formula	symmetry	system	theory	remark	result
bare rutile TiO2(110)	-	ordered monolayer of the amine C18H39N (R-NH2 → RNH2*, R = octadecyl), 3.49 molecules per nm², 2 per cell	rev-vdW-DF2	sensitive to the slab's thickness	N$_{gauche}$ in the tails 0 per cell; average number of bonds to the surface 1 per molecule; average distance from the adsorbate's N to the surface Ti atoms it is bonded to 2.31 Å
I_Se-doped wurtzite CdSe (P63mc, 6.25% of Se sites, 1.1×10²¹ cm⁻³)	-	neutral dopants in a periodic supercell, undoped r2SCAN+rVV10 lattice parameters	r2SCAN	the same calculation in HSE06 missed its lab check	relative change in optical effective mass due to spin-orbit coupling for the undoped host with rigid bands at the same electron density 0.0 %
corundum (Al$_{2}$O$_{3}$)	-	Ta on the Al site, charge 0, spin 1, about C3 symmetry, nucleus: O with 3 Al at 1.84 to 2.01 Å and 1 Ta at 2.11 Å, 2.11 Å from the atom with the most spin, mean of 3 alike	HSE06	-	principal component of A(¹⁷O) with the smallest absolute value -0.44 MHz; principal component of A(¹⁷O) with the second-largest magnitude 1.88 MHz; ¹⁷O A-tensor eigenvalue of largest magnitude -3.69 MHz; core contribution to the ¹⁷O Fermi contact term 0.77 MHz
amorphous Si2N2O with 1.7 NH2, 3.4 OH and 3.4 NH per nm²	-	recoil ejection of NH from the surface, kick along the outward normal to the group NH as a whole, which has 2 N-Si bonds to the surface and whose N lies 1.94 Å below the highest atom, 1.18 nm² cell at 0 K	r2SCAN molecular dynamics	not checked against measurements; a learned potential made the glass	estimated outward kinetic energy of the ejected NH after a recoil of 10.66 eV 0.83 eV
amorphous Ga-Zn-O with Ga:Zn = 1:5	-	Zn atom (bonded to 4 O at 1.91 to 2.17 Å), non-defective cell, melt-quench realization 7	HSE06 on r2SCAN geometries	such values missed their lab check; a learned potential made the glass	C_Q(⁶⁷Zn) 28.9 MHz
MoP	P$\bar{6}$m2, #187	O trapped at a vacancy of Mo, O with 2 Mo and 4 P neighbors, incl. Mo vacancy formation, μ_O from H$_{2}$O with H$_{2}$ as product, μ_Mo from pure Mo	RPBE on rescaled r2SCAN geometries	not checked against measurements	solution energy E$_{sol}$ excluding zero-point energy 4.22 eV; heat of solution with the ZPE correction calculated in r2SCAN 4.00 eV
bare Ta(110)	-	F atom (bonded to 3 Ta of the surface; one of 2 alike) of reacted WF6 (split into F4W (on Ta) and 2 × F (on Ta)), coverage 0.81 per nm²	r2SCAN ΔSCF on r2SCAN+rVV10 geometries	its lab check passed, but had no case like this; other products may be lower	F 1s core-level binding energy relative to E$_{F}$ (calibrated against one experimental peak) 685.41 eV
rhombohedral TiBaO$_{3}$	-	Ir on the Ba site, chemical potentials referenced to the elemental phases	rev-vdW-DF2 with HSE06 band edges	not checked against measurements	defect formation energy with E$_{F}$ halfway between the VBM and CBM 8.50 eV; defect charge state q (E$_{F}$ at midgap) 1 e
wurtzite AlN	P6$_{3}$mc, #186	W on the Al site, charge 0, spin 3/2, about Cs symmetry, nucleus: Al with 4 N at 1.87 to 1.90 Å, 3.1 Å from the atom with the most spin, mean of 2 alike	r2SCAN on HSE06 geometries	the ground state is unsure	quadrupole coupling constant C$_{Q}$(²⁷Al) 3.52 MHz; spin density integrated over the atom's Voronoi cell 0.010 electrons
amorphous In$_{2}$O$_{3}$ (a-In$_{2}$O$_{3}$)	-	In atom (bonded to 5 O; 2.82 Å from the defect) at an O vacancy with one H 3.3 Å away (charge -1; as H on metal; the missing O was bonded to 3 In; the metals nearest to the vacant site are In at 1.4 Å, In at 1.9 Å, In at 2.3 Å, In at 3.1 Å and In at 3.8 Å)	HSE06 on r2SCAN geometries	such values missed their lab check, which had only other elements; a learned potential made the glass; metals trap two of the electrons, and in HSE06 such forms are almost never as stable as charge +1	¹¹⁵In quadrupolar coupling constant C_Q 272 MHz
the reaction SiH3SiHSiH3* → SiH3SiH* + SiH3* on Si-terminated TiSi(210) (axes b < c < a)	-	-	RPBE//rev-vdW-DF2	not checked against measurements; an adsorbate has partly split	reaction energy for separately adsorbed reactants and products 0.24 eV
zinc-blende GaAs	F$\bar{4}$3m, #216	Au on the Ga site, M$_{tot}$ = 2 μ_B at q = 0, M$_{tot}$ = 1 μ_B at q = -1	HSE06	the spin is unsure; such values missed their lab check	E$_{rel}$ (q = 0, from the q = -1 geometry) 0.11 eV; Huang–Rhys factor in charge state 0, starting from the geometry of charge state -1 9.2; effective harmonic phonon energy of the q = 0 potential energy curve in the 0/-1 configuration coordinate diagram 11 meV; E$_{rel}$ (q = -1, from the q = 0 geometry) 0.12 eV; Huang–Rhys factor in charge state -1, starting from the geometry of charge state 0 9.4; effective harmonic phonon energy of the q = -1 potential energy curve in the 0/-1 configuration coordinate diagram 11 meV
amorphous indium gallium zinc oxide with an atomic ratio of In:Ga:Zn = 1:4:1	-	O atom (bonded to 1 In, 2 Ga and 1 Zn at 1.84 to 2.23 Å), non-defective cell, melt-quench realization 4	r2SCAN	such values missed their lab check; a learned potential made the glass	¹⁷O quadrupole coupling C_Q (eQV_zz/h) 2.46 MHz; asymmetry η$_{Q}$ of the quadrupole coupling tensor 0.64
dissociation of Si$_{3}$H$_{8}$* into SiH$_{3}$SiH$_{2}$* and SiH$_{3}$* on the Si-terminated Mo$_{3}$Si(110) slab precovered by N(CH$_{3}$)$_{2}$ at 3.7 per nm²	-	surface cell area 1.35 nm²	harmonic transition-state theory on r2SCAN+rVV10//rev-vdW-DF2	the same calculation in rev-vdW-DF2 missed its lab check on clean surfaces' barriers; the layer rearranges into a higher form than its reference, and a lower one may exist; the search may have missed a lower arrangement of the layer	log10 of the reactive sticking coefficient at 300 °C, neglecting site blocking by the layer 0.0
N in place of O at the 180° domain wall on (010) in polar orthorhombic (Pca21) ZrO2	-	with the tetragonal pattern kept and the polar layers in register, charge -1, defect at (0.25, 0.75, 0.25) of the non-polar parent's cell, 3-fold O site, one defect per 54 Å² of wall, wall moving with oxygen staying in its cation tetrahedron	PBEsol on r2SCAN+rVV10 geometries	not checked against measurements; the wall slides freely from some places; uncorrected for its images' field, which can attract the wall	overall energy barrier for the domain wall to pass the defect, easier direction 0.479 eV; ΔE$_{barrier}$ for the DW to pass the defect, overall, harder direction 0.493 eV
Ir(hfac)(CO)2 adsorbed on Ir(111) precovered with 5.6 NH per nm²	-	1.61 nm² cell, hfac: hexafluoroacetylacetonate	r2SCAN+rVV10//rev-vdW-DF2	the same calculation in rev-vdW-DF2 missed its lab check on clean surfaces; the layer rearranges into a lower form than its reference; the layer has a lower arrangement that the search missed; the search may have missed a lower arrangement of the layer	adsorption energy (negative values indicate binding) -3.29 eV
H at an interstitial site in amorphous In-Ge oxide (In:Ge = 5:1 at. ratio)	-	number of atoms: 155, sample index: 2, Fermi level: CBM, reference: ½H$_{2}$	DD-PBE0	a learned potential made the glass; the activation energy is too high, to judge by measurements on In-Ga-Zn oxides; corrected for the glass's own relaxation	sum of the lowest formation energy and the long-range migration barrier, charge +1 -0.09 eV
monoclinic ZrO$_{2}$	P2$_{1}$/c, #14	C-Cl pair (C$_\text{O}$–Cl$_\text{O}$), lowest-energy configuration for each charge state	DD-r2SCAN	not checked against measurements	(-1/-2) defect level above the top of the valence band 5.52 eV; ∂(ε(-1/-2) − E$_{VBM}$)/∂P -80 meV/GPa; pressure coefficient of the energy separation from the (-1/-2) level up to the CBM 81 meV/GPa
3C-SiC	F$\bar{4}$3m, #216	Li on the C site, defect charge +1, spin moment 2 μ$_{B}$, off-center Li in a vacancy-interstitial-like configuration	PBEsol	from a small supercell, whose images affect the defect strongly; rough, as an atom is too loosely held to be harmonic; sensitive to a small gap between the defect's levels	on-site IFC of Li (softest axis) 6.2 eV/Å²; Li self-force constant in the principal direction of intermediate stiffness 11.2 eV/Å²; on-site spring constant k$_{max}$ of lithium in the direction of greatest stiffness 11.6 eV/Å²
isolated Sc atom on suspended graphene with a 555-777 reconstructed double vacancy	-	-	rev-vdW-DF2 on r2SCAN+rVV10 geometries	not checked against measurements	permeation barrier across the sheet, referenced to the landing site 5.02 eV
thermal ALD of Mo on Mo(111) using bis(ethylbenzene)molybdenum followed by H$_{2}$O	-	doses: 10 Pa for 2 s then 100 Pa for 10 s, with 5 s purges, PhEt: ethylbenzene	a mean-field microkinetic model on r2SCAN+rVV10//rev-vdW-DF2 (worse than guessing on published processes)	this model missed its lab check; the precursor already loosens a ligand as it lands; the model has no sink for the precursor's carbon, so any that stays limits growth; saturation is unsure, as dense layers rebuild the surface; unlimited, CVD-like growth from an endless supply of gas, with solid C favoured	net GPC (Mo, 100 °C) 41 atoms/nm²
a free-standing (100) film of 6 cation layers cut from polar orthorhombic (Pca21) Hf0.5Zr0.5O2	-	polar axis c, Hf and Zr in alternate planes, 1×2 cell, bare, doped with 2 Nd for Hf and 1 O vacancy per 51 Å² cell, dopants in the outermost cation layer at the face with the lower vacuum level before doping	r2SCAN+rVV10	not checked against measurements; the doped film is only metastable	⟨ECoN⟩ of Nd 5.15; average bond length around neodymium 2.348 Å; average Bader charge of Nd 2.15 e; Nd–Nd nearest-neighbour separation 4.34 Å; minimum Nd–oxygen vacancy separation 2.10 Å; average bond vector change in regions remote from the dopants 0.04 Å
polar orthorhombic HfO$_{2}$ (space group 29) with cation-site Gd at 6.25% and compensating O vacancies on 1.56% of the O sublattice	-	ε = +2% (biaxial), (111) film, Hf$_{30}$Gd$_{2}$O$_{63}$ SQS supercell, uniform P reversal, spacer and polar layers trading places	r2SCAN	not checked against measurements; another path to the same state is lower	ΔE$_{sw}$ (switching barrier) 46.3 meV per formula unit
clean ZrN(100) surface with an adsorbed Sn_3 cluster	-	lowest-energy flat-lying configuration	r2SCAN+rVV10	-	shortest Sn-Sn internuclear distance in the cluster 3.27 Å; shortest adsorbate–N(surface) distance 2.23 Å; q$_{B}$(cluster) -0.85 e; m$_{s}$ of the cluster (Hirshfeld, net) 0.0 μ_B; E$_{adh}$, frozen free-cluster reference (positive = bound) 7.58 eV
rutile SnO2	P42/mnm	S on O's site, net spin 0 μB at charge +6 and 1 μB at charge +5, in a metastable form at charge +5	HISS	it has rearranged away from the named sites; one charge is never the lowest (negative U); the same atoms are lower as another defect; an unsure charge correction; from an extrapolated curve; such values missed their lab check	E$_{rel}$ (q = +5, from the q = +6 geometry) 2.93 eV
Ge(111) whose top-layer Ge atoms each carry one Br	-	etch step (*Ge)3GeBr + H2O(g) → (*Ge)3Ge(OH) + HBr(g) (H2O replacing Br), 1.25 nm² surface cell	RPBE//r2SCAN+rVV10	r2SCAN+rVV10 missed its lab check on barriers	E$_{a}$ from the adsorbed state 1.79 eV; transition-state energy relative to the separated reactants 1.83 eV; reverse barrier height referenced to the adsorbed products 1.37 eV; overall energy barrier, desorption included (largest energy rise from any state to any later state) 1.83 eV
hexagonal La$_{2}$O$_{3}$	-	N on the O site, spin-polarized, total moment 0 μB at charge state +1 and 1 μB at charge state 0, not the lowest-energy structure but a metastable one at charge state 0	r2SCAN	one charge is never the lowest (negative U); such energies were too low in their lab check	vertical photoionisation energy for electron release from charge state 0 1.65 eV
second transition state in the aqueous oxidation of the Si-H bond of SiH2(GeH3)-H (a cluster model of SiGe) by peracetic acid with HF	-	3 further explicit waters, etchant at 1 mol/L, its parts already together, multistep oxidation; at this point: H-O forms, Si-H breaks and O-O breaks	ωB97M-V/SMD//B3LYP-D4	-	Wiberg index of the scissile Si–H bond to the leaving group 0.67; IAO net charge q(Si) of the central atom 0.72 e; leaving-hydrogen IAO charge -0.14 e
polar orthorhombic (Pca21) ZrO2 with N on 3.12% of the anion sites and compensating vacancies on 1.56% of the O sites	-	clamped to the polar phase's (111) plane at 0% biaxial strain, in its own lowest orientation, Zr32O61N2 cell	r2SCAN+rVV10	-	effective coordination number of Zr 6.7; mean bond distance of Zr to its bonded neighbours 2.147 Å; effective coordination number of O 3.4; mean bond distance of O to its bonded neighbours 2.146 Å; effective coordination number of N 3.8; mean bond distance of N to its bonded neighbours 2.138 Å
amorphous indium gallium zinc oxide with an atomic ratio of In:Ga:Zn = 1:1:4	-	O atom (bonded to 1 Ga and 3 Zn; 2.47 Å from the defect) at an O vacancy holding two H (charge +2; as one H on metal and a hydroxyl; the missing O was bonded to 2 In and 2 Zn; nearest metals In at 1.9 Å, Zn at 2.1 Å, Zn at 2.2 Å, Ga at 3.1 Å and In at 3.2 Å)	r2SCAN	not checked against measurements; a learned potential made the glass; without the cell's charged background, about 0.2 eV higher per unit of positive charge; with the core hole its sign may differ	initial-state O 1s core-level shift (CLS) from the mean O binding energy in the defect-free film 0.58 eV; change in the atom's initial-state O 1s binding energy on introducing the defect 0.65 eV
amorphous indium gallium zinc oxide with an atomic ratio of In:Ga:Zn = 2:3:1	-	In atom (bonded to 6 O at 2.13 to 2.37 Å), non-defective cell, melt-quench realization 8	HSE06 on r2SCAN geometries	such values missed their lab check, which had only other elements; a learned potential made the glass	¹¹⁵In quadrupolar coupling constant C_Q 176 MHz
clean Si(111)(2×2), adatom–rest-atom model	-	O atom (in C5H7O2; bonded to C, and to Si of the surface; one of 2 alike) of reacted acetylacetone (enol) (split into C5H7O2 (on Si) and H (on Si)), coverage 0.65 × 10¹⁴ cm⁻²	r2SCAN ΔSCF on r2SCAN+rVV10 geometries	not checked against measurements; the real surface's full reconstruction is left out; other products may be lower; less sure, as electrons probably drifted into a level that the hole pulls down	O 1s binding energy minus that of O bonded to C in gaseous acetylacetone 0.43 eV; final-state relaxation contribution to the O 1s core-level shift, referenced to O bonded to C in the free Hacac molecule -2.25 eV